Simulation summary

Mg2Sc2Zr in I4/mmm was studied in DFT-PBEsol (remark: without LO-TO splitting), where its highest-frequency Γ mode without LO–TO splitting equals 248 cm⁻¹. Sc3C2 in R-3m was studied in DFT-HSE06 (remark: without LO-TO splitting), where its highest-frequency Γ mode without LO–TO splitting equals 633 cm⁻¹. tetragonal HfS in I4_1md, tetragonal (on the lattice of TiS) was studied in DFT-HSE06 (remark: without LO-TO splitting), where its highest-frequency Γ mode without LO–TO splitting equals 444 cm⁻¹. tetragonal Ta2CrIr in P4/mmm, tetragonal (-2.4% biaxial strain in the (001) plane) was studied in DFT-PBEsol (remark: without LO-TO splitting), where its highest-frequency Γ mode without LO–TO splitting equals 277 cm⁻¹. Within DFT-HSE06, SnSe2O6 in P21/c (+2.4% biaxial strain in the (100) plane) (remark: without LO-TO splitting) is found to have a highest-frequency Γ mode without LO–TO splitting of 916 cm⁻¹. monoclinic In2GaAlP4 in Cm, monoclinic (-3.6% biaxial strain in the (100) plane) was studied in DFT-PBEsol (remark: without LO-TO splitting), where its highest-frequency Γ mode without LO–TO splitting equals 436 cm⁻¹. Ta2Ge in I4/mmm was studied in DFT-HSE06 (remark: without LO-TO splitting), where its highest-frequency Γ mode without LO–TO splitting equals 199 cm⁻¹. rhombohedral Sn5Ge2Si3 in R3m, rhombohedral was studied in DFT-PBEsol (remark: without LO-TO splitting), where its highest-frequency Γ mode without LO–TO splitting equals 357 cm⁻¹. rhombohedral SnGe5C2 in R3m, rhombohedral was studied in PET-MAD-S 1.6 (machine-learned potential) (remark: without LO-TO splitting), where its highest-frequency Γ mode without LO–TO splitting equals 883 cm⁻¹. Within rVV10, Sn2S2SeTe in P3m1 (-1% uniaxial strain along [1-100]) (remark: without LO-TO splitting) is found to have a highest-frequency Γ mode without LO–TO splitting of 285 cm⁻¹. tetragonal LaScPt2Zn in I-4m2, tetragonal (-3% biaxial strain in the (001) plane) was studied in PET-OMAD-S (machine-learned potential) (remark: without LO-TO splitting), where its highest-frequency Γ mode without LO–TO splitting equals 247 cm⁻¹. Within MEAM (force field), orthorhombic Co4Ni in Immm, orthorhombic (remark: without LO-TO splitting) is found to have a highest-frequency Γ mode without LO–TO splitting of 320 cm⁻¹.